DFT results

Calculations on the reaction O-H* + MoO2Cl2 → O-MoO2Cl* + HCl at a full inhibitor layer of (dimethylamino)trimethylsilane (bound by SiMe3(NMe2) + H* → SiC3H9* + C2H7N; 0.7 per nm²) on methylated amorphous SiO2 (a model of SiOCH), with 2.8 Si-CH3 and 1.4 OH per nm² (1.45 nm² cell, gas at 10 Pa) with transition-state theory on rev-vdW-DF2//r2SCAN+rVV10 (remark: not checked against measurements; one patch of a glass that a learned potential made; the slab may have a lower form; with estimated vibrations) yield a log10 of the net rate per site in s⁻¹ at 250 °C, ignoring competing reactions of -6.7, a log10 of the net rate per site in s⁻¹ at 400 °C, ignoring competing reactions of -5.3 and a log10 of the net rate per site in s⁻¹ at 550 °C, ignoring competing reactions of -4.3.
With transition-state theory on rev-vdW-DF2//r2SCAN+rVV10, we obtain for the reaction imidazole → N2C3H3* + H* (by N-H scission) on clean (110) facet of W (1.13 nm² cell, gas at 10 Pa) (remark: this method missed its lab check on sticking probabilities; assumes that the H is carried off; with estimated vibrations) a log10 of the net rate per site in s⁻¹ at 150 °C, ignoring competing reactions of 2.4, a log10 of the net rate per site in s⁻¹ at 250 °C, ignoring competing reactions of 4.2, a log10 of the net rate per site in s⁻¹ at 350 °C, ignoring competing reactions of 4.4 and a log10 of the net rate per site in s⁻¹ at 450 °C, ignoring competing reactions of 4.4.
With transition-state theory on HSE06-D3(BJ)//r2SCAN+rVV10, we obtain for the reaction [C6H5O]* + MoO2Cl2 → Cl* + [C6H5O]MoO2Cl at a full inhibitor layer of phenol (bound by phenol → C6H5O* + H*; 1.7 per nm²), less one molecule per cell, on amorphous Si3N4 surface with 4.3 NH2 nm⁻² and 4.3 NH nm⁻² (1.16 nm² cell, gas at 10 Pa) (remark: not checked against measurements; its edge-sharing tetrahedra may be unusually reactive; one patch of a glass that a learned potential made; the slab has a lower form; with estimated vibrations) a log10 of the net rate per site in s⁻¹ at 250 °C, ignoring competing reactions of -8.1, a log10 of the net rate per site in s⁻¹ at 400 °C, ignoring competing reactions of -5.5 and a log10 of the net rate per site in s⁻¹ at 550 °C, ignoring competing reactions of -4.7.
With transition-state theory on rev-vdW-DF2//r2SCAN+rVV10, we obtain for the reaction MoOCl4 → MoOCl3* + Cl* on amorphous Al2O3 with 7.2 F per nm² (1.11 nm² cell, gas at 10 Pa) (remark: this method missed its lab check on sticking probabilities; includes a rearrangement of the surface; one patch of a glass that a learned potential made; the product can fall back, so it assumes a further step that takes 1 s; the slab has a lower form; with estimated vibrations) a log10 of the net rate per site in s⁻¹ at 150 °C, ignoring competing reactions of -5.0, a log10 of the net rate per site in s⁻¹ at 250 °C, ignoring competing reactions of -6.9, a log10 of the net rate per site in s⁻¹ at 350 °C, ignoring competing reactions of -8.1 and a log10 of the net rate per site in s⁻¹ at 450 °C, ignoring competing reactions of -9.0.